Within DFT-HSE06, the (100) surface plane of SSeTeZn3 (Imm2) (d_slab = 10.1 Å) is found to have an ionization potential of 5.83 eV.

Within DFT-r2SCAN, the (10-10) surface plane of MgS (P63mc) (d_slab = 3.5 Å) is found to have an ionization potential of 4.90 eV.

Within DFT-HSE06, the (100) surface plane of Cl5Fr2OTa (I4mm) (d_slab = 3.5 Å) is found to have an ionization potential of 7.28 eV.

Within DFT-HSE06, the (100) surface of Sr4SbTe2Cl (I4/mmm) (9.8 Å film) is found to have an ionization potential of 3.89 eV.

The (110) surface plane of CaS5Sn2 (P-1) (d_slab = 7.7 Å) was studied in OFR2, where its ionization potential equals 6.19 eV.

The (010) surface plane of Cd3PbS4 (Cm) (d_slab = 4.2 Å) was studied in HISS+SOC, where its ionization potential equals 6.46 eV.

Within DFT-HSE06, the (11-20) surface of CaHgBr2 (R-3m) (10.4 Å film) (remark: doubtful: the result may owe much to the strain of another method's geometry) is found to have an ionization potential of 5.22 eV.

Within DFT-PBEsol, the (110) surface plane of OZn (I4cm) (d_slab = 9.0 Å) is found to have an ionization potential of 6.06 eV. Experimentally, OZn (P63mc) has an ionisation energy of 7.7 eV (hole-blocking layer, quoted as HOMO level).

Within DFT-PBEsol, the (11-20) surface of LiAuH2 (R-3m) (11.0 Å film) is found to have an ionization potential of 4.57 eV.

The (100) surface plane of AgSnTe3Y (P21/m) (d_slab = 8.5 Å) was studied in HISS+SOC, where its ionization potential equals 4.71 eV.

The (010) surface of BaCaC2O6 (P21/m) (10.4 Å film) was studied in BEEF-vdW, where its ionization potential equals 6.32 eV.

Within DFT (LDA), the (100) surface of IrF4 (Fdd2) (14.0 Å film) is found to have an ionization potential of 7.35 eV.

A sheet of ZrTiSe4 was studied in SCAN, where its ionization potential equals 5.61 eV.

The (100) surface of CaFeO2Cl (C2/m) (14.1 Å film) was studied in HSE03 (remark: not the ground state; doubtful: this k-mesh is coarse for a metal), where its ionization potential equals 6.76 eV.

Within MGGAC, the (11-20) surface plane of ORb2 (R-3m) (d_slab = 4.2 Å) (remark: doubtful: the cells may differ in a second way, such as a distortion that only some of them made, so their differences needn't come from the stated change) is found to have an ionization potential of 1.61 eV.

The (110) surface plane of BaF6Si (Fm-3m) (d_slab = 6.0 Å) was studied in r2SCAN+D4, where its ionization potential equals 8.22 eV.

The (100) surface of Pb4CdS3Se2 (I4mm) (4.2 Å film) was studied in TASK, where its ionization potential equals 5.22 eV.

Within HISS+SOC, the (001) surface plane of RbSb2Se4 (P-1) (d_slab = 9.3 Å) is found to have an ionization potential of 5.79 eV.

Within DFT (LDA), the (110) surface plane of C2Ge3 (Imm2) (d_slab = 11.4 Å) is found to have an ionization potential of 4.61 eV.

The (100) surface plane of O4SiTi (P-421m) (d_slab = 4.4 Å) was studied in r2SCAN+D3(BJ)-ATM, where its ionization potential equals 8.36 eV.

Within DFT-PBEsol, a (010) film of Al2Si2O7 (about 12 Å thick (on the ordered crystal's own axes), with In for the outermost Al) is found to have an ionization potential of 6.19 eV.

Within DFT-HSE06, the (11-20) surface plane of ILaNiO6 (P312) (d_slab = 5.2 Å) is found to have an ionization potential of 6.77 eV.

Within DFT-HSE06, the (010) surface plane of Cd3Cl2O2 (P21/c) (d_slab = 10.1 Å) is found to have an ionization potential of 7.08 eV.

Within rev-vdW-DF2, a sheet of Mo2Se3Te (P2/m) (3 monolayers) (remark: doubtful) is found to have an ionization potential of 5.26 eV.